First-principles data

| Crystal | Symmetry | System | Functional | Remark | Result |
|---|---|---|---|---|---|
| SiH(NMe2)3 adsorbed on bare MgO(100) | - | not dissociated, surface concentration 0.71E14 cm-2 | r²SCAN+rVV10 | - | shortest bond from adsorbate N to surface Mg 2.52 Å; largest change in Si-N bond length on adsorption 0.060 Å; largest change in C-N bond length on adsorption 0.030 Å; largest change in C-H bond length on adsorption -0.010 Å |
| Ti2CN | I41/amd, No. 141 | vacancy-mediated chromium diffusion, ordered-alloy cell, substitutional defect at Ti as a complex with a Ti monovacancy | RPBE on r²SCAN geometries | the same calculation in r2SCAN missed its lab check; diffusion in real samples may be far faster | activation energy of diffusion with equilibrium vacancies (against bulk Ti) 8.93 eV |
| quartz (SiO2) | P3221, No. 154 | germanium on the silicon site neighboring an oxygen vacancy defect (Ge_Si–v_O), total spin moment of 0 μB in the 0 charge state and 1 μB in the -1 charge state | DFT-r2SCAN | the same atoms are lower as another defect; from an extrapolated curve; such values missed their lab check | relaxation energy (charge -1, from the geometry of charge 0) 1.99 eV; Huang Rhys factor (charge -1, from the geometry of charge 0) 78 |
| gas-phase abstraction TaH3Cp2 + O → TaH2Cp2 + OH | - | - | ωB97X-D3(BJ) | - | reaction entropy at 298 K and 1 bar 30.3 J/(mol K); zero-point contribution to the reaction enthalpy -3.8 kJ/mol |